We ran r2SCAN+rVV10 on a loss peak (mostly the O-H stretch of hydrogen-bonded OH bonded to Si; the higher in wavenumber of 2 such) in the infrared difference spectrum (after less before, reacting groups only, field normal to the surface, 20 cm-1 line width) of the step Sn-O-H* + HfCl4 → Sn-O-HfCl3* + HCl (earlier: SnCl4 binds at O-H and loses Cl as HCl, then H2O replaces the grafted group's Cl with OH, releasing HCl (three times)) on α-cristobalite SiO2(101) with 4.9 single silanols per nm² (1.6 nm² cell) (remark: such values missed their lab check in r2SCAN+rVV10; the product may have lower forms) and found that its band position (harmonic approximation) is 3420 cm-1.